Calculated properties

According to r²SCAN+rVV10, K8I4BrCl3 (R-3m) has an average QTAIM charge of K of 0.84 e, an average QTAIM charge of I of -0.81 e, an average QTAIM charge of Br of -0.84 e and an average QTAIM charge of Cl of -0.86 e.